Calculated properties

## monoclinic Cd5STe4 (space group Cm), neutral missing Cd atom (site 4 of 5), 30-atom supercell
r2SCAN meta-GGA results
calculated widest gap near the Fermi level: 0.569 eV
calculated gap between filled and empty levels: 0.000 eV

## monoclinic YScAl2N4 (space group C2), Zr at the Sc position (site 1 of 2), 1 out of 4
r2SCAN meta-GGA results
calculated widest gap near the Fermi level: 1.244 eV
calculated gap between filled and empty levels: 0.000 eV

## Cs4PdPtC4 (space group P-3m1), Ag substituting for Pd, 1 in 4
optB88-vdW results
calculated widest gap near the Fermi level: 1.375 eV
calculated gap between filled and empty levels: 0.000 eV

## Al2SbAs (space group P-4m2), Se substituting for As, 1 in 8
r2SCAN meta-GGA results
calculated widest gap near the Fermi level: 0.972 eV
calculated gap between filled and empty levels: 0.000 eV

## orthorhombic Al4P2AsSb (space group Pmm2)
rSCAN results
calculated widest gap near the Fermi level: 0.779 eV
calculated gap between filled and empty levels: 0.779 eV

## SiO2 (space group Pna21), Sb substituting for Si, 25% Sb
DFT (PBEsol) results
calculated widest gap near the Fermi level: 3.274 eV
calculated gap between filled and empty levels: 0.383 eV
experiment: undoped SiO2 (amorphous): band gap = 9.3 eV (photoconductivity)

## cubic PbSiO3 (space group Pm-3m), neutral missing O atom, 40-atom supercell
DFT (PBE) results
calculated widest gap near the Fermi level: 0.752 eV
calculated gap between filled and empty levels: 0.752 eV

## 2H-MoSe2
HSE06 hybrid DFT results
calculated widest gap near the Fermi level: 1.225 eV
calculated gap between filled and empty levels: 1.225 eV
experiment: band gap = 1.1 eV (layer-type)

## Ge3SiO8 (space group C2), neutral Ge vacancy (site 2 of 2), 24-atom cell
r2SCAN meta-GGA results
calculated widest gap near the Fermi level: 1.831 eV
calculated gap between filled and empty levels: 1.376 eV

## rhombohedral CdHfO3 (space group R32), neutral Cd self-interstitial, 30-atom supercell
HSE06@PBE results
calculated widest gap near the Fermi level: 1.227 eV
calculated gap between filled and empty levels: 0.696 eV

## monoclinic GeSi2N4 (space group Pm), neutral missing Ge atom (site 2 of 2), 42-atom supercell
HSE06 hybrid DFT results
calculated widest gap near the Fermi level: 2.743 eV
calculated gap between filled and empty levels: 1.124 eV
net spin moment of the cell: 4 μB
largest spin moment on one atom: 0.627 μB

## cubic RbCdF3 (space group Pm-3m), K at the Rb position, 1 out of 8
BLYP+D3 results
calculated widest gap near the Fermi level: 3.150 eV
calculated gap between filled and empty levels: 3.150 eV

## 2H-SiC (space group P63mc), neutral missing C atom, (0001)-oriented, in-plane biaxial strain of +1.5%, supercell size 36 atoms
PBE+D4 results
calculated widest gap near the Fermi level: 1.475 eV
calculated gap between filled and empty levels: 0.000 eV
experiment: undoped SiC (2H, P63mc): band gap = 3.3 eV (298 K, indirect, approximate)

## tetragonal Na5CoSO2 (space group P4/mmm), neutral B at an interstitial site, 36-atom supercell
DFT (PBE) results
calculated widest gap near the Fermi level: 0.685 eV
calculated gap between filled and empty levels: 0.685 eV

## rhombohedral Al2PAs (space group R3m), Bi at the As position, 1 out of 13
DFT (PBEsol) results
calculated widest gap near the Fermi level: 1.102 eV
calculated gap between filled and empty levels: 1.102 eV

## BeZnSe2 (space group P3m1), neutral Be-on-Zn antisite, 36-atom cell
DFT (PBEsol) results
calculated widest gap near the Fermi level: 2.282 eV
calculated gap between filled and empty levels: 2.282 eV